Simulation summary

We ran PBEsol on a single Hf adatom at an A step (with a square microfacet) of Hf(0001) and found that its nearest-neighbour distance to Hf at the foot of the step is 2.88 Å and its magnitude of the Hirshfeld-partitioned spin moment at the step foot is 0.00 Bohr magnetons.